{"compound": "antifluorite Li2O", "method": "PBE+D4", "elastic constant C44 [GPa]": 59.26, "Poisson's ratio (Hill average)": 0.162, "longitudinal speed of sound in a polycrystal [km/s]": 9.315, "transverse speed of sound in a polycrystal [km/s]": 5.915, "elastic Debye temperature [K]": 964.8, "measured": "C44 67 GPa"}
{"compound": "AlAs3GaIn", "space_group": "#156", "method": "PET-MAD-S 1.6+D3(BJ) (machine-learned potential)", "elastic constant C44 [GPa]": 29.52, "Poisson's ratio (Hill average)": 0.276, "Vickers hardness (empirical estimate) [GPa]": 5.061, "longitudinal speed of sound in a polycrystal [km/s]": 4.669, "transverse speed of sound in a polycrystal [km/s]": 2.598, "elastic Debye temperature [K]": 297.3}
{"compound": "N2SrTi", "space_group": "#129", "method": "MACE-MPA-0 (machine-learned potential)", "elastic constant C44 [GPa]": 45.54, "Poisson's ratio (Hill average)": 0.339}
{"compound": "N3NbTa2", "space_group": "#194", "method": "PET-OMat-S (machine-learned potential)", "elastic constant C44 [GPa]": 209.9}
{"compound": "Co3Ge2SiW3", "space_group": "#174", "method": "MACE-MPA-0 (machine-learned potential)", "elastic constant C44 [GPa]": 127.4}
{"compound": "CoCu2", "space_group": "P-3m1", "method": "PET-OMat-S (machine-learned potential)", "elastic constant C44 [GPa]": 50.73, "Poisson's ratio (Hill average)": 0.325, "longitudinal speed of sound in a polycrystal [km/s]": 5.163, "transverse speed of sound in a polycrystal [km/s]": 2.629, "elastic Debye temperature [K]": 388.9}
{"compound": "Cd6S5Se", "space_group": "#156", "method": "PET-MAD-S 1.6 (machine-learned potential)", "elastic constant C44 [GPa]": 12.58, "Poisson's ratio (Hill average)": 0.384, "longitudinal speed of sound in a polycrystal [km/s]": 4.007, "transverse speed of sound in a polycrystal [km/s]": 1.742, "elastic Debye temperature [K]": 197.9}
{"compound": "NTi", "method": "optB88-vdW", "elastic constant C44 [GPa]": 165.0, "Poisson's ratio (Hill average)": 0.226, "longitudinal speed of sound in a polycrystal [km/s]": 9.998, "transverse speed of sound in a polycrystal [km/s]": 5.952, "elastic Debye temperature [K]": 924.3, "measured": "C44 163 GPa (cubic), Poisson's ratio 0.19 (polycrystal, 298 K), longitudinal speed of sound 9.4 km/s (Brillouin scattering), transverse speed of sound 5.72 km/s (Brillouin scattering), Debye temperature 650 K"}